Simulation summary

[DFT (r2SCAN)] Cr7 Gd1 N16(202̄1) slab in P6̄m2, no. 187: surface energy = 0.86 J/m2
[hybrid DFT (HSE06)] B7C2N7 in Cm: calculated band gap = 2.69 eV
[DFT (r2SCAN)] Mn4GeP in Pnma, (110) surface: work function = 3.80 eV
[DFT (r2SCAN)] Rb2 S9 Sc6 in P3̄1m, no. 162: volume = 23.1 Å³/atom
[DFT-PBEsol] ditantalum carbide in P6₃mc, no. 186: density = 15.14 g/cm³, energy above competing phases = 69 meV/atom, states at Fermi level = 0.34 per eV per atom; vs observed: Ta2C (hexagonal): density = 14.9 g/cm³ (theoretical density)
[DFT (r2SCAN)] As1 Cu6 S8 Sb1 in P4̄2m, no. 111: density = 4.62 g/cm³, energy above competing phases = 21 meV/atom, cohesive energy = 3.57 eV/atom
[DFT-PBEsol] BaZnO2 in P3121, (02-21) surface: surface energy = 0.85 J/m2
[DFT (LDA)] Bi1 Ni5 Si1 in Cmcm, no. 63: volume = 13.0 Å³/atom
[DFT (r2SCAN)] ScGeO3 in P-31m: binding energy of a hydrogen-like acceptor = 215.6 meV, orbital radius of a hydrogen-like acceptor = 3.0 Å, binding energy of a hydrogen-like donor = 139.9 meV, orbital radius of a hydrogen-like donor = 4.7 Å, static permittivity that screens a point charge = 11.4
[hybrid DFT (HSE06)] Ge1 O6 S1 Se1 in P2₁3, no. 198: calculated least direct gap = 4.78 eV, calculated band gap with spin-orbit coupling = 4.78 eV
[DFT (r2SCAN)] LuV6S8 in P2/m: energy of formation = -1.45 eV/atom
[DFT (r2SCAN)] Ge3Si in P3m1: energy of formation = 0.03 eV/atom
[DFT (r2SCAN)] Ba1 Ca3 O16 Te4 in P2, no. 3, neutral vacancy on the oxygen sublattice, O-rich: defect formation energy = 1.80 eV
[DFT (r2SCAN)] Ba9 O2 Pd6 in P6̄2m, no. 189: net moment = 0.00 μB/atom
[DD-r2SCANH with spin-orbit coupling] Cu1 In2 P1 Se2 in I4̄m2, no. 119: calculated band gap = 0.59 eV
[r2SCAN+rVV10] Na1 Nb1 Sb1 Si1 in P4/nmm, no. 129: volume = 22.1 Å³/atom
[DFT (r2SCAN)] Cs6 Pd23 Rh1 Te12 in Cm, no. 8: volume = 25.3 Å³/atom
[r2SCAN+rVV10] Cu4 Mg3 O8 Te1 in R3̄m, no. 166: energy of formation = -1.61 eV/atom
[DFT (r2SCAN)] C5 Ti2 W1 Zr2 in C2/m, no. 12: shear modulus = 196 GPa, Young's modulus = 474 GPa
[DFT (r2SCAN)] Ca2 Fe2 K1 La1 O9 Te1 in P2₁, no. 4: bulk modulus = 47 GPa
[r2SCAN+rVV10] Cl5 Cs3 Hg1 in I4/mcm, no. 140: density = 4.16 g/cm³, energy above competing phases = 9 meV/atom, cohesive energy = 2.94 eV/atom
[vdW-DF3-opt2] F1 Ga1 H2 O2 in P1̄, no. 2: density = 4.00 g/cm³, energy above competing phases = 17 meV/atom
[r2SCAN+rVV10] Be2 Ge1 P4 Sn1 in P222₁, no. 17: density = 3.73 g/cm³, energy above competing phases = 16 meV/atom, cohesive energy = 3.99 eV/atom
[r2SCAN+rVV10] Be4 Cd1 Te5 in I4̄m2, no. 119: density = 5.31 g/cm³, energy above competing phases = 34 meV/atom, cohesive energy = 3.38 eV/atom